Calculated properties

compound, symmetry, theory, remark, net magnetic moment μ [Bohr magnetons per atom]
Ag13Cu10Te3I21, "Pmm2, No. 25", r2SCAN+rVV10, -, 0.00
Lu2MgS4, "Fd-3m, No. 227", r2SCAN, -, 0.00
Na2LiGe3S6, "P-1, No. 2", HSE06, -, 0.00
Heusler Cu2ZrAl, "Fm-3m, No. 225", r2SCAN, -, 0.00
Li3Ti5Ir3Pt2Sn5, "I-4m2, No. 119", r2SCAN+rVV10, -, 0.00
Mg3WO6, "P2_1/c, No. 14", HSE06, -, 0.00
Ga2SiTe, "I-42d, No. 122", HSE06+D3, -, 0.00
Fe5Ni4, "I4/mmm, No. 139", r2SCAN, -, 1.89
WBSe3, "P-3m1, No. 164", rev-vdW-DF2, -, 0.00
La2Ce2O7 (lanthanum cerate), "Fd-3m, No. 227", r2SCAN, -, 0.00
CuBSe2, C222, r2SCAN+rVV10, -, 0.00
Zr5Si2SbO, "Cmcm, No. 63", r2SCAN, -, 0.00
PtAg2, "Immm, No. 71", r2SCAN+rVV10, -, 0.00
Li6Zn6SbO4(AsO4)5, "P1, No. 1", r2SCAN, -, 0.00
Ta2Nb3O12, "Pbcn, No. 60", r2SCAN, the magnetic order is undecided, 0.04
EuSc22HfTe12S24, Pmm2, r2SCANh, the magnetic order is undecided, 0.12
Ba3Sr3Cu6Mn4O8S6, P1, r2SCAN+U, -, 0.00
NaTaN2, "Pna2_1, No. 33", r2SCAN+rVV10, -, 0.00
GaSi23, "Pm-3n, No. 223", r2SCAN, -, 0.00
K2BaGa4Si8Te24, P222, r2SCAN+rVV10, -, 0.00
UVO3(AsO4)(SeO4), P-1, r2SCAN+D4, -, 0.00
YGeTe3, "P-31m, No. 162", r2SCAN, -, 0.00
BaPb26Se27, Fm-3m, HSEsol, -, 0.00
Cs2K2Mg3F10, "I4/mmm, No. 139", r2SCAN+rVV10, -, 0.00
Y2HfN2, P-3m1, r2SCAN, -, 0.00
Ta4SiB5, "Cmcm, No. 63", r2SCAN, -, 0.00
CoPt4, I4/mmm, r2SCAN, -, 0.67
Cs3AuI2, "P4/mmm, No. 123", r2SCAN+rVV10, -, 0.00
Ca3Al2F12, "Ia-3d, No. 230", r2SCAN+rVV10, -, 0.00
MnIn(PO4)2, P-1, r2SCAN+U, the magnetic order is undecided, 0.33
V6CN, "C2, No. 5", r2SCAN, -, 0.00
BaAl2ON2, Pca21, r2SCAN+rVV10, -, 0.00